Q: What does r²SCAN+rVV10 give for K2P2S6 [#71]?
A: The energy separation ΔE to the next valence band is 0.14 eV.